{"formula": "gas-phase dissociative electron attachment e⁻ + SnHMe2 → SnHMe⁻ + CH3", "xc": "B2GP-PLYP-D3(BJ)//ωB97X-D3(BJ)", "remark": "not checked against measurements", "thermochemical threshold E_th(0 K) [eV]": 0.75}
{"formula": "gas-phase electron-impact dissociative ionization Rh(SiH3)(CO) + e⁻ → CO⁺ + Rh(SiH3) + 2e⁻", "xc": "PBE0-D3(BJ)//ωB97X-D3(BJ)", "remark": "not checked against measurements", "thermochemical threshold E_th(0 K) [eV]": 16.19}
{"formula": "the gas-phase dissociative ionization e⁻ + Sn(iPr)(NMe2) → Sn(iPr) + NMe2⁺ + 2 e⁻", "xc": "PBE0-D3(BJ)//ωB97X-D3(BJ)", "remark": "not checked against measurements; a ground state's spin is unsure; the ion is taken intact, though it has a lower isomer", "thermochemical threshold E_th(0 K) [eV]": 11.30}
{"formula": "gas-phase reaction e + MoF4Cl → MoF4 + Cl⁺ + 2e", "xc": "ωB97M-V//ωB97X-D3(BJ)", "remark": "not checked against measurements", "thermochemical threshold E_th(0 K) [eV]": 15.55}
{"formula": "gas-phase ion-pair formation e⁻ + Mg(NEtMe)(OH) → Mg(OH)⁻ + NEtMe⁺ (rearranged) + e⁻", "xc": "PBE0-D3(BJ)//ωB97X-D3(BJ)", "remark": "not checked against measurements", "thermochemical threshold E_th(0 K) [eV]": 6.88}
{"formula": "gas-phase dissociative ionization e⁻ + SiEt3Cl → SiEt2Cl + C2H5⁺ + 2 e⁻", "xc": "ωB97M-V//ωB97X-D3(BJ)", "remark": "not checked against measurements", "thermochemical threshold E_th(0 K) [eV]": 11.86}
{"formula": "the gas-phase dissociative electron attachment e⁻ + IrClBr → IrCl⁻ + Br", "xc": "B2GP-PLYP-D3(BJ)//ωB97X-D3(BJ)", "remark": "not checked against measurements; a ground state's spin is unsure", "thermochemical threshold E_th(0 K) [eV]": 1.55}
{"formula": "gas-phase ion-pair formation e⁻ + SiMe3(tBu) → SiMe2(tBu)⁺ + CH3⁻ + e⁻", "xc": "r2SCAN-D4//ωB97X-D3(BJ)", "remark": "not checked against measurements", "thermochemical threshold E_th(0 K) [eV]": 9.87}
{"formula": "gas-phase dissociative ionization e⁻ + RuCp(SiH3)(CO)2 → Ru(SiH3)(CO)2⁺ (rearranged) + Cp + 2 e⁻", "xc": "PBE0-D3(BJ)//ωB97X-D3(BJ)", "remark": "not checked against measurements", "thermochemical threshold E_th(0 K) [eV]": 11.69}
{"formula": "the gas-phase dissociative ionization e⁻ + WCp → W⁺ + Cp + 2 e⁻", "xc": "ωB97M-V//ωB97X-D3(BJ)", "remark": "not checked against measurements; a ground state's spin is unsure; a structure keeps a stray imaginary mode", "thermochemical threshold E_th(0 K) [eV]": 10.95}
{"formula": "dissociative electron ionisation of an isolated IrO2H2 molecule into Ir(O)H2⁺, atomic oxygen and 2 outgoing electrons", "xc": "B2GP-PLYP-D3(BJ)//ωB97X-D3(BJ)", "remark": "not checked against measurements", "thermochemical threshold E_th(0 K) [eV]": 14.16}
{"formula": "gas-phase dissociative electron attachment e⁻ + Hf(vinyl)Cl3 → Hf(vinyl)Cl2 + Cl⁻", "xc": "ωB97M-V//ωB97X-D3(BJ)", "remark": "not checked against measurements", "thermochemical threshold E_th(0 K) [eV]": 1.66}
{"formula": "gas-phase dissociative electron attachment e⁻ + Htriaz → CH3CHNNNHCH(CH3)2⁻ + CH3", "case": "parent molecule: 1,3-diisopropyltriazene", "xc": "B2GP-PLYP-D3(BJ)//ωB97X-D3(BJ)", "remark": "not checked against measurements", "thermochemical threshold E_th(0 K) [eV]": 2.24}
{"formula": "gas-phase ion-pair formation e⁻ + AlH2Me → AlHMe⁺ + H⁻ + e⁻", "xc": "ωB97M-V//ωB97X-D3(BJ)", "remark": "not checked against measurements", "thermochemical threshold E_th(0 K) [eV]": 9.35}
{"formula": "the gas-phase dissociative ionization e⁻ + AlH2(iBu) → AlH2⁺ + iBu + 2 e⁻", "xc": "CCSD(T)//ωB97X-D3(BJ)", "remark": "not checked against measurements", "thermochemical threshold E_th(0 K) [eV]": 10.43}
{"formula": "dissociative electron ionisation of an isolated CH3F molecule into CH2F⁺, atomic hydrogen and 2 outgoing electrons", "xc": "r2SCAN-D4//ωB97X-D3(BJ)", "thermochemical threshold E_th(0 K) [eV]": 13.31}
{"formula": "electron-impact ion-pair formation from gas-phase GaCl(AsH3) producing GaCl⁻ and AsH3⁺", "xc": "PBE0-D3(BJ)//ωB97X-D3(BJ)", "remark": "not checked against measurements", "thermochemical threshold E_th(0 K) [eV]": 9.58}
{"formula": "the gas-phase dissociative electron attachment e⁻ + WO2(NH2)2 → WO(NH2)2⁻ + O", "xc": "PBE0-D3(BJ)//ωB97X-D3(BJ)", "remark": "not checked against measurements", "thermochemical threshold E_th(0 K) [eV]": 6.64}
{"formula": "gas-phase dissociative ionization e⁻ + GaMe2(OMe) → GaMe(OMe) + CH3⁺ + 2 e⁻", "xc": "PBE0-D3(BJ)//ωB97X-D3(BJ)", "remark": "not checked against measurements", "thermochemical threshold E_th(0 K) [eV]": 13.07}
{"formula": "reaction HfO(OH)(g) + e⁻ → HfO⁺(g) + OH⁻(g) + e⁻", "xc": "PBE0-D3(BJ)//ωB97X-D3(BJ)", "remark": "not checked against measurements", "thermochemical threshold E_th(0 K) [eV]": 10.95}
{"formula": "gas-phase dissociative ionization e⁻ + 4-NCC6H4NH2 → C6H6N (SMILES Nc1cc[c]cc1) + CN⁺ + 2 e⁻", "case": "parent molecule: 4-aminobenzonitrile", "xc": "B2GP-PLYP-D3(BJ)//ωB97X-D3(BJ)", "remark": "this method's mean absolute error is over its lab check's limit", "thermochemical threshold E_th(0 K) [eV]": 20.15}
{"formula": "the gas-phase ion-pair formation e⁻ + PtMe2 → PtMe⁻ + CH3⁺ + e⁻", "xc": "CCSD(T)//ωB97X-D3(BJ)", "remark": "not checked against measurements", "thermochemical threshold E_th(0 K) [eV]": 10.93}
{"formula": "gas-phase ion-pair formation e⁻ + GaMe(hfac) → Ga(hfac)⁻ + CH3⁺ + e⁻", "case": "hfac: hexafluoroacetylacetonato", "xc": "B2GP-PLYP-D3(BJ)//ωB97X-D3(BJ)", "remark": "not checked against measurements", "thermochemical threshold E_th(0 K) [eV]": 9.36}
{"formula": "the gas-phase dissociative ionization e⁻ + InCl2(OH) → InCl2 + OH⁺ + 2 e⁻", "xc": "B2GP-PLYP-D3(BJ)//ωB97X-D3(BJ)", "remark": "not checked against measurements", "thermochemical threshold E_th(0 K) [eV]": 16.36}